According to r2SCAN, BaY4O6 in Cmcm has a volume per atom of 15.1 Å³/atom.
According to r2SCAN, EuCu2Al3 in P6/mmm has a volume per atom of 17.2 Å³/atom.
According to r2SCAN+rVV10, iron(III) sulfide in Cc, no. 9 has a volume per atom of 20.8 Å³/atom.
According to r2SCAN, Pr15SbI16O80 in C2 has a volume per atom of 14.8 Å³/atom.
According to r2SCAN+U, Ruddlesden-Popper Sr3Cr2O7 has a volume per atom of 12.3 Å³/atom.
At the r2SCAN level, ScSbS3 in Pnma, no. 62 shows a volume per atom of 23.7 Å³/atom.
At the r2SCAN level, Th3Ni3Ge4 in I-43d, no. 220 shows a volume per atom of 19.8 Å³/atom.
At the r2SCAN level, Bi2Si3O9 in P6_3/m, no. 176 shows a volume per atom of 13.8 Å³/atom.